{"compound": "La3RhAl3Ge2", "space_group": "P-62m", "system": "(10-10) surface, 6.2 Å film", "method": "r²SCAN", "nearest-neighbor distance averaged over all atoms [Å]": 2.753, "slab thickness d between the centres of the outermost atoms [Å]": 5.136, "separation of the closest pair of atoms [Å]": 2.616}
{"compound": "TaRb2SCl5", "space_group": "I4mm, No. 107", "system": "neutral Cl vacancy (V_Cl) (5-fold site), 36-atom simulation cell, with respect to the elemental phases", "method": "HSE06", "remark": "doubtful: it includes the strain energy of another functional's geometry", "E_f [eV]": 2.51}
{"compound": "Hg3Y", "space_group": "P63/mmc, No. 194", "method": "TM", "D(E) averaged from about 0.2 eV below to about 0.2 eV above EF [states/eV per atom]": 0.476}
{"compound": "AlCu2Ni", "space_group": "I-4m2, No. 119", "method": "LDA", "remark": "without LO-TO splitting", "highest Γ-point phonon frequency [cm^-1]": 340}